DFT results

| crystal | system | functional | remark | result |
|---|---|---|---|---|
| amorphous HfO2 (6.7 OH per nm²) after chemisorption of CoCp2 as O-Co(C5H5)* at O-H* sites with release of CpH | reaction Co(C5H5)* + H2 → CoH* + CpH, 1.19 nm² supercell | optB88-vdW//r2SCAN+rVV10 | not checked against measurements; one patch of a glass that a learned potential made; the precursor's own reaction is doubtful; the reference surface relaxed to a lower form | ΔE_rxn (separated reactants → adsorbed products) 0.56 eV; energy of the separated products relative to the separated reactants 2.38 eV; gaseous product desorption energy 1.82 eV |
| bare TiN(100) | reaction Hf(MeCp)2Me2 → C14H19Hf* + H* (by C-H scission, with the H going to the surface's N; Hf(MeCp)2Me2 = dimethylbis(methylcyclopentadienyl)hafnium), 1.78 nm² cell | r2SCAN+rVV10 | not checked against measurements | ΔE_rxn (separated reactants → adsorbed products) -0.27 eV |
| model SiOCH: methylated a-SiO2, 2.8 Si-CH3 nm⁻², 1.4 OH nm⁻² | reaction C7H5O2* + H* → C6H6 + CO2* at a full inhibitor layer of benzoic acid (bound by PhCOOH + OH* → C7H5O2* + H2O; 0.7 per nm²), 1.45 nm² supercell | ωB97M-V//r2SCAN+rVV10 | r2SCAN+rVV10 missed its lab check on layers' densities and losses; one patch of a glass that a learned potential made; the slab may have a lower form | ΔE_rxn to the separated products 2.46 eV |
| clean tungsten (110) surface | reaction CH3S* + H2O → MeSH + OH* at a full inhibitor layer of methanethiol (bound by MeSH → CH3S* + ½ H2; 8.1 per nm²), 1.48 nm² supercell | rev-vdW-DF2//r2SCAN+rVV10 | r2SCAN+rVV10 missed its lab check on layers' densities and losses; other bonds change too; the gaseous product is hardly bound there | ΔE_rxn (separated reactants → adsorbed products) 1.14 eV |